formula; case; method; remark; result
clean (001) face of TiSi2 in the C54 structure; "surface Ti atom (bonded to 7 Si, and to O of the adsorbate; level with the adsorbate-free surface's top heavy atom; one of 2 alike) beside intact adsorbed Mo(CO)6, 0.64 nm⁻² coverage"; r2SCAN ΔSCF on r2SCAN+rVV10 geometries; "its lab check passed, but had no case like this; the thin slab distorts; the surface is metastable, as it has a lower form; at best metastable, as a reacted form is lower"; "Ti 2p3/2 core-level shift with respect to the substrate line 0.67 eV; initial-state contribution to the substrate-referenced titanium 2p3/2 binding-energy shift 1.02 eV; relaxation contribution to the Ti 2p3/2 chemical shift with respect to the substrate peak -0.35 eV"
clean anatase TiO2(101); "surface Ti atom (bonded to 5 O, and to N of the adsorbate; 0.7 Å below the adsorbate-free surface's top heavy atom) beside intact adsorbed pyridine, 0.86 nm⁻² coverage"; HSE06 ΔSCF on r2SCAN+rVV10 geometries; less sure for a transition metal in a compound; Ti 2p3/2 core-level shift with respect to the substrate line -0.04 eV
bare, unpassivated (0001) surface of the α polymorph of Al2O3; Ti atom (bonded to 4 F, and to 3 O of the surface) of intact adsorbed TiF4, 0.73 nm⁻² coverage; r2SCAN ΔSCF on r2SCAN+rVV10 geometries; "not checked against measurements; partly dissociated, with a bond stretched by over 18%; less sure, as electrons probably drifted into a level that the hole pulls down; less sure for a transition metal in a compound"; "E_B(Ti 2p3/2) − E_B(Ti 2p3/2 of Ti bonded to 4 F in gas-phase TiF4) -2.91 eV; final-state term of ΔBE(Ti 2p3/2) vs. gas-phase TiF4 (reference Ti bonded to 4 F) -3.18 eV"
TiN(111), with a full layer of NH in the places of the next N; "Ti atom (in C6H18N3Ti; bonded to 3 N, and to 3 N of the surface) of the adsorbed product of the step N-Ti(NEtMe)3* + NH3 → N-Ti(NH2)(NEtMe)2* + HNEtMe (earlier: Ti(NEtMe)4 binds at N-H and loses NEtMe as HNEtMe), coverage 1.08 per nm²"; RPBE ΔSCF on r2SCAN+rVV10 geometries; "not checked against measurements; an idealized termination; the product may have lower forms; less sure for a transition metal in a compound"; core-level Ti 2p3/2 binding-energy shift (relative to Ti bonded to 4 N in gaseous Ti(NEtMe)4, after adding the adsorbate-free surface's work function) -2.22 eV